Simulation summary

Formula & System & Functional & Remark & C_Q(¹⁷O) [MHz] \\
\hline
InGaZnO4 in the amorphous state & O atom (bonded to 1 In, 1 Ga and 1 Zn; to 1 In, 1 Ga and 2 Zn without the defect; 3.54 Å from the defect) at interstitial H (charge -1; as a hydroxyl; nearest metals Ga at 2.3 Å, Ga at 2.4 Å, Ga at 2.7 Å, Zn at 2.7 Å and Zn at 2.7 Å) & HSE06 on r2SCAN geometries & such values missed their lab check; a learned potential made the glass; the structure isn't a minimum in HSE06; it may ionize in a larger cell; metals trap two of the electrons, and in HSE06 such forms are almost never as stable as charge +1; includes a lasting rearrangement of the glass; the sign means little, as η is near 1 & 4.74 \\